With HSE06+D3, we obtain for ZrTeSe4 [C2/m] a minimum first-shell distance around Te of 2.753 Å and a maximum first-shell bond length around tellurium of 2.766 Å.

With HSE, we obtain for Sc4TeSe5 [C2] a minimum first-shell distance around Te of 2.844 Å and a maximum first-shell bond length around tellurium of 2.889 Å.

With HSE, we obtain for monoclinic Cu$_{4}$Zn$_{2}$SiGeSe$_{6}$Te$_{2}$ [Pm] a minimum first-shell distance around Te of 2.516 Å and a maximum first-shell bond length around tellurium of 2.654 Å.

With HSE, we obtain for monoclinic Ag$_{2}$CdSiSe$_{3}$Te [Cm] a minimum first-shell distance around Te of 2.517 Å and a maximum first-shell bond length around tellurium of 2.831 Å.

Calculations on monoclinic AgSnGe$_{2}$Te$_{4}$ [P2/m] with r²SCAN yield a minimum first-shell distance around Te of 2.944 Å and a maximum first-shell bond length around tellurium of 3.072 Å.